DFT results

| crystal | system | functional | remark | result |
|---|---|---|---|---|
| 6H-SiC(000-1) covered by Ti3AlC2 | - | r²SCAN | - | interface energy per unit area -1.76 J/m2 |
| Ag3Sn(001) grown on VN(100) | - | r2SCAN+rVV10 | - | ideal work of separation 1.06 J/m2; closest atomic contact across the interface 2.39 angstrom; work function of Ag3Sn minus that of VN 0.71 eV |
| AlP(110)/Rb2S5(001) stack | - | r2SCAN+rVV10 with HSE06 band edges | - | band offset VBM(AlP) − VBM(Rb2S5) 0.33 eV; band offset CBM(AlP) − CBM(Rb2S5) -0.16 eV |
| ZrN(100) grown on BaGeF6(10-10) | - | r2SCAN+rVV10 | this method failed a lab check: work of separation | ideal work of separation 1.70 J/m2 |
| CdSe(000-1) covered by ZrNi2Ga | - | r2SCAN with HSE06 band edges | this method failed its lab check | Schottky barrier height for electrons 0.41 eV; Schottky barrier height for holes 1.00 eV |
| AlN(0001) covered by HfAl3 | - | r2SCAN with HSE06 band edges | this method failed its lab check | Schottky barrier height for electrons 2.94 eV; Schottky barrier height for holes 2.67 eV |
| Al0.5Ga0.5N/In0.0625Al0.8125Ga0.125N on AlN(0001) | - | HSE06+SOC | - | band offset CBM(In0.0625Al0.8125Ga0.125N) − CBM(Al0.5Ga0.5N) 0.171 eV; theoretical energy gap of Al0.5Ga0.5N 4.367 eV; theoretical energy gap of In0.0625Al0.8125Ga0.125N 4.742 eV |
| PtGe(001) on top of Ge(100) | - | r2SCAN+rVV10 with HSE06 band edges | this method failed a lab check: a barrier's change between two metals on one substrate | Schottky barrier height for electrons 0.72 eV; Schottky barrier height for holes -0.05 eV |
| TiGe2 on Si(001) | - | r2SCAN with HSE06 band edges | - | Schottky barrier height for electrons 0.28 eV; Schottky barrier height for holes 0.84 eV |
| AlInP2(112) [zincblende (110)] grown on HfSiO4(101) | - | r2SCAN+rVV10 | - | ideal work of separation 0.83 J/m2; closest atomic contact across the interface 1.86 angstrom; interface dipole barrier 1.21 eV |
| 4H-SiC(000-1) covered by PdSi | - | r²SCAN | - | interface energy per unit area 1.54 J/m2 |
| monolayer SnSe2 stacked on monolayer PbI2 | - | r2SCAN+rVV10 with HSE06 band edges | this method failed a lab check: barrier for holes | band offset VBM(PbI2) − VBM(SnSe2) -0.323 eV |
| 4H-SiC(0001) covered by Sc3Si5 | - | r²SCAN | - | interface energy per unit area 1.32 J/m2 |
| I-42d CuBS2(110) on C2/m Al2O3(100) | - | r2SCAN+rVV10 | - | ideal work of separation 0.30 J/m2; closest atomic contact across the interface 2.85 angstrom; interface dipole barrier -0.29 eV |
| Si3N4(0001) (β-silicon nitride type)/In(101) interface | - | r2SCAN+rVV10 | this method failed its lab check | ideal work of separation 0.87 J/m2; adhesion energy Wad (capped at twice the metal's surface energy) 0.87 J/m2; Young contact angle θY 47 deg |
| 6H-SiC(000-1) covered by Zr2Ni | - | r²SCAN | - | interface energy per unit area 0.26 J/m2 |
| a-ZrO2–crystalline Ti3HfN4 interface, with 4.5 interfacial O atoms per nm² | - | r2SCAN with HSE06 band edges | a learned potential made the glass; doubtful | Schottky barrier height for holes 3.391 eV |
| Nb3Ga on ZnO(10-10) | - | r2SCAN with HSE06 band edges | this method failed its lab check | Schottky barrier height for electrons -0.06 eV; Schottky barrier height for holes 2.56 eV |
| GaN–a-SmYO3 interface | - | r2SCAN with hybrid band edges | a learned potential made the glass; 4f levels left out | band offset VBM(GaN) − VBM(SmYO3) 1.158 eV |
| SiC2N4(110)/SrH2(001) stack | - | r2SCAN+rVV10 with HSE06 band edges | - | band offset VBM(SiC2N4) − VBM(SrH2) -1.79 eV; band offset CBM(SiC2N4) − CBM(SrH2) -0.44 eV |
| LaInO3(110) grown on LiNbO2(0001) | - | r2SCAN+rVV10 | - | ideal work of separation 1.35 J/m2; closest atomic contact across the interface 1.86 angstrom; interface dipole barrier 1.64 eV |
| 4H-SiC–a-Ga0.6Ti0.4O1.7 interface | - | r²SCAN | a learned potential made the glass | gate insulator density ρ_ins 4.125 g/cm3; relative permittivity of the insulating film at optical frequencies 3.747 |
| cubic NbN(100) grown on YF3(010) | - | r2SCAN+rVV10 | - | closest atomic contact across the interface 2.32 angstrom; interface dipole barrier 0.09 eV |
| C-for-N substitution at the HfN(111)/GaN(0001) interface | 2.85×10¹⁴ cm⁻² | r²SCAN | the cell has a built-in field; a lone dopant may differ; an idealized interface; this method failed its lab check on Si and Ge | Schottky barrier height for electrons 0.51 eV; p-type Schottky barrier height 1.84 eV |
| CoSi(111) grown on LiRhO2(0001) | - | r2SCAN+rVV10 | this method failed a lab check: work of separation | ideal work of separation 1.22 J/m2 |
| P63/mmc LiO(11-20) on F-43m TiPtSn(110) | - | r2SCAN+rVV10 | - | ideal work of separation 4.87 J/m2; closest atomic contact across the interface 1.76 angstrom; interface dipole barrier -1.00 eV |
| Ge(100) grown on ZnSiAs2(100), coincidence cell 3 | - | r2SCAN+rVV10 | - | work of separation W_sep 1.53 J/m2; minimum atom–atom separation across the interface 2.36 angstrom; interface dipole potential step 0.11 eV |
| Fddd TiSi2(111) on Immm Li2PdO2(001) | - | r2SCAN+rVV10 | this method failed a lab check: work of separation | ideal work of separation 0.98 J/m2 |
| crystalline Ti3ScN4 on amorphous HfO2 | - | r²SCAN | a learned potential made the glass; this method failed its lab check | effective workfunction Φ_eff 3.732 eV |
| AuSn(10-10) on top of MgAl2O4(100) | - | r2SCAN+rVV10 with HSE06 band edges | this method failed a lab check: a barrier's change between two metals on one substrate | Schottky barrier height for electrons 2.85 eV; Schottky barrier height for holes 4.42 eV |
| LaBi(100) grown on CdTe(100) | - | r2SCAN+rVV10 | this method failed a lab check: work of separation | ideal work of separation 0.85 J/m2 |
| a-HfSiO4–crystalline CdPt interface, with 2 interfacial O atoms per nm² | - | r²SCAN | a learned potential made the glass; this method failed its lab check | effective workfunction Φ_eff 5.181 eV |